ordered Sc$_{1.5}$Al$_{1.5}$YN$_4$ in #8 / r2SCAN / m$_e$*: 0.49 m₀